DFT-PBE run on Sc2MnIr5B2 (P4/mbm) finished: ΔH_f = -0.74 eV/atom
DFT-r2SCAN run on Sr2Co2O5 (Cc) finished: ΔH_f = -2.10 eV/atom
DFT-r2SCAN run on AcCuP (P63/mmc) finished: ΔH_f = -1.02 eV/atom
HSEsol run on Al2AsP (Pmc21) finished: ΔH_f = -0.65 eV/atom
r2SCAN+U run on LiCoFeF6 (#149) finished: ΔH_f = -2.64 eV/atom
r2SCAN+rVV10 run on LuYCl6 (#5) finished: ΔH_f = -2.65 eV/atom
DFT-r2SCAN run on La2Ni2I (P-6m2) finished: ΔH_f = -0.78 eV/atom
DFT-r2SCAN run on Rb2In4O7 (P-31m) finished: ΔH_f = -1.77 eV/atom
DFT-PBE run on calcium thioaluminate (#82) finished: ΔH_f = -1.38 eV/atom
DFT-PBE run on indium(III) chloride (#12) finished: ΔH_f = -1.16 eV/atom [observed: formation enthalpy -128.4 kcal/mol (298 K)]
r2SCAN+rVV10 run on CsTaBr2Cl4 (#15) finished: ΔH_f = -1.74 eV/atom
DFT-PBE run on BaB2OF6 (C2/c) finished: ΔH_f = -3.16 eV/atom
DFT-r2SCAN run on Bi2ThSbO4F5 (#11) finished: ΔH_f = -2.64 eV/atom
DFT-PBE run on ordered Cs0.5Rb0.5 (#225) finished: ΔH_f = 0.09 eV/atom
DFT-r2SCAN run on LaIrGe (#198) finished: ΔH_f = -0.94 eV/atom
r2SCAN+rVV10 run on Ac2Te2ClF (#129) finished: ΔH_f = -2.78 eV/atom
r2SCAN+rVV10 run on Cs2PtKr (#225) finished: ΔH_f = -0.06 eV/atom
DFT-r2SCAN run on LiOsO3 (Im-3) finished: ΔH_f = -1.47 eV/atom
DFT-r2SCAN run on NaLi3CrO5 (#2) finished: ΔH_f = -1.99 eV/atom
DFT-PBE run on Ta3Nb2WSi2 (C2) finished: ΔH_f = -0.39 eV/atom
r2SCAN+rVV10 run on TlSr2InCl6 (#38) finished: ΔH_f = -2.15 eV/atom
DFT-PBEsol run on Sc8Ru (#189) finished: ΔH_f = -0.12 eV/atom
DFT-r2SCAN run on SrAlSn (P3m1) finished: ΔH_f = -0.51 eV/atom
HSEsol run on beta-cuprous mercuric iodide finished: ΔH_f = -0.38 eV/atom